Compound, Space group, System, Functional, Remark, Result
amorphous In-Ga-Zn oxide (In:Ga:Zn = 2:1:2), -, "91 O atoms, defect-free, quenched sample 2", HSE06 on r2SCAN geometries, such values missed their lab check; a learned potential made the glass, ¹⁷O C_Q magnitude averaged over all sites 3.18 MHz; magnitude of the ¹⁷O quadrupole coupling constant C_Q averaged over the 29 atoms with 3 metal nearest neighbors 4.79 MHz; magnitude of the ¹⁷O quadrupole coupling constant C_Q averaged over the 61 atoms with 4 metal nearest neighbors 2.44 MHz
bare Ru(0001) surface, -, "(diisopropylamino)silane adsorbed on a full inhibitor layer of aniline (bound by aniline → C6H6N* + ½ H2; 1.9 per nm²), slab cell with a surface area of 1.57 nm²", r2SCAN+rVV10, not checked against measurements, "adsorption energy for molecular (undissociated) adsorption, negative if favorable -3.36 eV"
clean TiN(100), -, "F atom (bonded to Ti of the surface) of reacted hexafluorobutadiene (split into C4F5 (on Ti) and F (on Ti)), areal coverage of 0.86 per square nanometer", RPBE ΔSCF on r2SCAN+rVV10 geometries, not checked against measurements; other products may be lower, F 1s XPS chemical shift from F in the 1.35 Å F–C bond of gas-phase C4F6 (work function of the adsorbate-free surface added) -7.06 eV
reaction Ni(CH2CHCH2)Cp(g) + 2 SiH4(g) → NiSi2(s) + CpH(g) + CH3CHCH2(g) + 3 H2(g), -, -, rev-vdW-DF2, "this method missed its lab check, putting depositions too far uphill", reaction energy (electronic) -2.41 eV; Gibbs free energy of reaction at 200 °C and 1 bar partial pressure of each gas -3.49 eV; Gibbs free energy of reaction at 300 °C and 1 bar partial pressure of each gas -3.72 eV; Gibbs free energy of reaction at 400 °C and 1 bar partial pressure of each gas -3.96 eV
gaseous SnCl2(SMe2), -, name: dichloro(dimethyl sulfide)tin, binary-encounter-Bethe (BEB) theory on Hartree-Fock orbitals with an ωB97M-V threshold, not checked against measurements, Maxwellian-averaged ionization rate coefficient at an electron temperature of 2 eV 6.2e-16 m³/s; Maxwellian-averaged ionization rate coefficient at an electron temperature of 3 eV 4.8e-15 m³/s; Maxwellian-averaged ionization rate coefficient at an electron temperature of 5 eV 2.9e-14 m³/s; Maxwellian-averaged ionization rate coefficient at an electron temperature of 10 eV 1.5e-13 m³/s
bilayer of WSSe (Se-W-S from the bottom) on MoSSe (S-Mo-Se from the bottom) midway between AbA BcB and AbA CaC stacking, -, "stacking sequence read from the bottom up, capital letters denote anions, lattice-matched by strain", HSE06-D3(BJ) on r2SCAN+rVV10 geometries, not checked against measurements, "out-of-plane potential difference (top minus bottom, in vacuum) 57.3 mV"
titanium disilicide (TiSi2), Fddd, "hydrogen hopping between interstitial positions, a < b < c", PBEsol on rescaled r2SCAN geometries, not checked against measurements, E_m in the (001) plane (w/o ZPE) 0.44 eV; ZPE-corrected (001) in-plane migration barrier (ZPE from r2SCAN) 0.42 eV
gas-phase reaction HfCpCl3 + Si(OH)3(Si(OH)3) → Hf(Si(OH)3)CpCl2 + SiCl(OH)3, -, "second reactant: a molecular model of an oxygen vacancy, which is an Si-Si bond; surface modeled: silica", ωB97X-D3(BJ), -, first reactant's reacting Hf–Cl bond length 2.35 angstrom; BO_Mayer(Hf–Cl) of the reacting bond in reactant 1 1.10; Hirshfeld charge of Hf in the first reactant 0.56 e; length of the Si-Si bond of the second reactant that undergoes reaction 2.32 angstrom; order of the reacting silicon-silicon bond in the second reactant from Mayer analysis 0.88; Hirshfeld atomic charge of Si at the reaction center in reactant 2 0.42 e
formation of [Ga(NH3)5(H2O)]³⁺ from [Ga(NH3)4(H2O)2]³⁺ and NH3 in water with loss of H2O, -, -, r2SCAN-D4/SMD//B3LYP-D4 with 12 explicit outer waters, the same calculation in ωB97M-V/SMD missed its lab check; the method's mean absolute error on like measurements is 1.9 log units, log10 of the stability constant at 25 °C 3.0
"aqueous Si(CH2SiH3)2(OH)-CH2SiH3 + OH⁻ reaction (Si-C bond broken, SiC or SiCO cluster model)", -, "3 additional explicit H₂O, etchant at 1 mol L⁻¹, associative reaction path", ωB97M-V/SMD//B3LYP-D4, this method missed its lab check, E_el(reactant complex) − E_el(separated reactants) -71.8 kJ mol⁻¹; electronic energy of the first transition state (Si-O bond formation) relative to the separated reactants -9.9 kJ mol⁻¹; electronic energy of the intermediate adduct with respect to the isolated reactants -27.5 kJ mol⁻¹; electronic energy of TS2 (Si-C bond cleavage and H transfer) relative to the separated reactants 47.0 kJ mol⁻¹; ΔE_elec of the product complex vs. separated reactants -149.4 kJ mol⁻¹
gaseous Ga(NHMe)3⁺, -, "doublet, cation of: tris(methylamido)gallium", ωB97X-D3(BJ), -, shortest center-to-ligand Ga-N distance 1.781 angstrom; maximum centre-to-ligand Ga–N distance 1.992 angstrom; smallest ∠(N–Ga–N) 109 degrees; max. bond angle N-Ga-N 141 degrees
hydroxylated (0001) slab of wurtzite ZnO (bridging OH: 5.6 nm⁻²), -, "surface O atom (bonded to Zn, and to Si of the adsorbate; 0.1 Å above the adsorbate-free surface's top heavy atom) beside the adsorbed product of the step O-H* + SiH2Cl2 → O-SiH2Cl* + HCl, areal coverage of 0.92 per square nanometer", PBEsol ΔSCF on r2SCAN+rVV10 geometries, "its lab check passed, but had no case like this; the slab has an unscreened polarization field; the slab's own field lowers the top's lines by roughly 0.2 eV against the substrate's; the product may have lower forms", "E_B(O 1s) (adsorbate-free surface E_vac = 0, calibrated to one experimental line) 534.19 eV; E_B(O 1s) − E_B(substrate O 1s) 0.67 eV"
CCN* → CN* + C* on Al/Sc-terminated Al3Sc(111), -, -, rev-vdW-DF2, not checked against measurements; an adsorbed atom has sunk below the surface; the surface itself rearranges, reaction energy at infinite separation of the adsorbed species -0.10 eV
diamond (carbon), -, "complex formed by aluminum on a lattice site and hydrogen in an interstitial position, charge-state-specific ground-state geometry", r2SCAN, the pair may not be bound, ε(0/−1) − E_v 3.72 eV; pressure coefficient of the energy separation from the VBM up to the (0/-1) level 18 meV/GPa; rate of change with pressure of E_C − E_T for the (0/-1) level -13 meV/GPa
surface step SiClOC(CH3)(CHC(CH3)(O))* → SiOC(CH3)(CHC(CH3)(O))* + Cl* on the Co/Si-terminated CoSi(100) surface, -, -, optB88-vdW//rev-vdW-DF2, not checked against measurements, reaction energy at infinite separation of the adsorbed species 0.29 eV
amorphous InGaZnO_x (In/Ga/Zn molar ratio 1/1/2), -, "O atom (bonded to 2 In, 1 Ga and 1 Zn; 2.79 Å from the defect) at an O vacancy (charge 0; the missing O was bonded to 1 In, 1 Ga and 2 Zn; nearest metals Zn at 1.6 Å, In at 1.9 Å, Zn at 2.3 Å, Ga at 2.5 Å and Zn at 3.2 Å)", LAK on r2SCAN geometries, such values missed their lab check; a learned potential made the glass; it may ionize in a larger cell; includes a lasting rearrangement of the glass, ¹⁷O NMR quadrupolar coupling parameter C_Q -4.07 MHz
amorphous InGaZnO_x (In/Ga/Zn molar ratio 2/1/1), -, "O atom (bonded to 1 In, 1 Ga and 2 Zn; 2.95 Å from the defect) at an O vacancy holding one H (charge -1; as H on metal; the missing O was bonded to 3 In and 1 Zn; nearest metals Zn at 1.9 Å, In at 2.2 Å, In at 2.2 Å, In at 2.8 Å and Zn at 3.5 Å)", r2SCAN, "such values missed their lab check; a learned potential made the glass; it may ionize in a larger cell; metals trap two of the electrons, and in HSE06 such forms are almost never as stable as charge +1", ¹⁷O NMR quadrupolar coupling parameter C_Q 2.66 MHz; electric-field-gradient (EFG) asymmetry η 0.49
perovskite SrHfO3 with 1 Sc substituting for Hf and 1 H interstitial per 8 formula units, -, "minimum-energy configuration among those examined, symmetry P1, at zero applied stress", r2SCAN+rVV10, not checked against measurements, average Sr bond length 2.679 angstrom; shortest Sr–ligand distance 2.474 angstrom; Sr-site ECoN 8.1; maximum atomic displacement of Sr relative to its ideal position 0.27 angstrom; average Hf bond length 2.079 angstrom; shortest Hf–ligand distance 1.978 angstrom
CH3I on the Ru/Si-terminated CsCl-type RuSi(110) surface, -, -, detailed balance with unit sticking on rev-vdW-DF2, this method missed its lab check on binding energies, log10 k_des (s⁻¹) at 200 °C 7.0; log10 k_des (s⁻¹) at 300 °C 8.4; log10 k_des (s⁻¹) at 400 °C 9.3
amorphous SiO2 with one OH group to six Si (modelled as Si36O75H6), -, "reaction Si-OH + H2O → Si-OH + H2O of one molecule with one Si-OH bond, at one 1.62 Å bond picked for a low transition state, with the attacked Si bonded to 4 O, and the leaving O to 1 H and 1 Si at an angle of 114° to the bond, before the molecule comes", r2SCAN+rVV10, the glass is a bond-switching model, q_Bader(attacked Si) 3.25 e; Bader effective charge of the departing O atom -1.46 e
Si(001)-2x1:Cl containing one Ge atom in the subsurface position right below the reaction site, -, "reaction SiH4(g) + Cl* → H* + SiH3Cl(g) (exchange with a surface group; the two bonds swap partners) at a surface Si atom, lateral cell area of 2.36 nm²", transition-state theory on ωB97M-V//r2SCAN+rVV10 with a CCSD(T) cluster correction, not checked against measurements, log10 of the reaction rate per free site in s⁻¹ from the gas at 1 Torr and 400 °C -9.5; log10 of the reaction rate per free site in s⁻¹ from the gas at 1 Torr and 600 °C -6.6; log10 of the reaction rate per free site in s⁻¹ from the gas at 1 Torr and 800 °C -4.7; log10 of the reaction rate per free site in s⁻¹ from the gas at 1 Torr and 1000 °C -3.4
4H-SiC, P63mc, "B on C's site next to interstitial C, 4H polytype, charge -1, on the C site with 4 Si at 1.89 Å, atom: B with 1 C at 1.45 Å and 2 Si at 1.88 to 1.89 Å, part of the defect", r2SCAN ΔSCF, "such values missed their lab check, which had only other elements", B 1s core-level binding energy shift relative to substitutional B on the Si site in charge state -1 -2.25 eV; initial-state contribution to the B 1s core-level shift relative to substitutional B on the Si site in charge state -1 -2.11 eV; final-state contribution to the B 1s core-level shift relative to B on the Si site in charge state -1 -0.14 eV
SiH2CH3* → CH3* + SiH2* on Si-terminated Mo5Si3(110), -, -, optB88-vdW//rev-vdW-DF2, the same calculation in rev-vdW-DF2 missed its lab check, energy barrier for the surface reaction from the adsorbed initial state 1.84 eV
"Si(100)-2×1 surface saturated with H–Si–Si–NH2 dimers, all oriented the same way within a row", -, "Si atom (in ClH2Si; bonded to 2 H and Cl, and to N of the surface) of reacted SiH2Cl2 (split into ClH4NSi (with NH2 from the slab, with no bond to the surface) and Cl (on Si)), areal coverage of 0.85 per square nanometer", PBEsol ΔSCF on r2SCAN+rVV10 geometries, "its lab check passed, but had no case like this; other products may be lower", "E_B(Si 2p3/2) (adsorbate-free surface E_vac = 0, calibrated to one experimental line) 106.03 eV; E_B(Si 2p3/2) − E_B(substrate Si 2p3/2) 2.65 eV"